{"formula": "CsRb2Cl3", "sg": "P-3m1", "xc": "PBEsol", "remark": "without LO-TO splitting", "ω_max(Γ) [1/cm]": 149}
{"formula": "B3 BeS", "case": "-1% [001] uniaxial strain", "xc": "r²SCAN", "remark": "without LO-TO splitting", "ω_max(Γ) [1/cm]": 560}
{"formula": "Cu2SnO2", "sg": "C2/c", "case": "in the Cu2PbO2 lattice", "xc": "r²SCAN", "remark": "without LO-TO splitting", "ω_max(Γ) [1/cm]": 558}
{"formula": "Ag2GaBO4", "sg": "I-4", "case": "(001) biaxial strain, ε = +1.5%", "xc": "PBEsol+D3", "remark": "without LO-TO splitting", "ω_max(Γ) [1/cm]": 876}